HfSiO4 (I4_1/amd, no. 141), P at the Si position, charge -1, atom: O with 1 P at 1.57 Å and 2 Hf at 2.20 to 2.24 Å, 1.6 Å from the defect | PBEsol ΔSCF on r2SCAN geometries (remark: such values missed their lab check) | binding-energy shift of the O 1s photoemission peak from its position in the defect-free material 0.21 eV
a-InGaZnO (In:Ga:Zn = 5:1:6), Ga atom (bonded to 4 O; 3.91 Å from the defect) at an O vacancy (charge 0; the missing O was bonded to 2 In and 2 Zn; nearest metals In at 1.8 Å, In at 1.9 Å, Zn at 2.0 Å, Zn at 2.6 Å and Ga at 3.7 Å) | r2SCAN meta-GGA (remark: such values missed their lab check; a learned potential made the glass) | ⁷¹Ga QCC (C_Q) -8.9 MHz | electric field gradient asymmetry parameter 0.62